Calculated properties

Crystal	Case	Functional	Remark	Result
clean Ir(111)	F atom (bonded to Ir of the surface) of the adsorbed product of the step WF6 → WF5* + F*, coverage 0.98 per nm²	r2SCAN+rVV10	the product may have lower forms	d(F–Ir_surf) 1.94 Å; height relative to the topmost heavy atom of the surface before adsorption 2.0 Å
SiO2 on 4H-SiC(11-20)	C atom (bonded to 4 Si at 1.83 to 1.90 Å; 3.1 Å from the defect's centre; 2.2 Å into the 4H-SiC from the interface) at Si on C's site (charge 0; 3.7 Å into the 4H-SiC from the interface) in a stack	PBEsol ΔSCF on HSE06 geometries	atoms' shifts narrowly missed their lab check; one small model of the interface	ΔEB(C 1s) relative to the mean EB inside the 4H-SiC without the defect -0.02 eV; initial-state C 1s CLS vs. the mean line of the defect-free 4H-SiC interior -0.08 eV; final-state contribution to the C 1s core-level shift relative to the mean line inside defect-free 4H-SiC 0.06 eV
periclase (MgO)	titanium-for-magnesium substitution, charge 0, spin 1, about C2h symmetry, nucleus: O with 5 Mg at 2.07 to 2.12 Å and 1 Ti at 2.14 Å, 2.14 Å from the atom with the most spin, mean of 4 alike	DD-PBE0 on HSE06 geometries	-	isotropic ¹⁷O hyperfine constant A_iso 1.06 MHz; ¹⁷O anisotropic HFCC A_aniso (A∥ = A_iso + 2A_aniso) -1.78 MHz; ¹⁷O NQCC 0.46 MHz; Voronoi spin population of the atom 0.034 electrons
gas-phase ion-pair formation e⁻ + SiH2(SMe) → SiH2⁻ + SMe⁺ (rearranged) + e⁻	-	r2SCAN-D4//ωB97X-D3(BJ)	not checked against measurements	thermochemical onset at 0 K 9.61 eV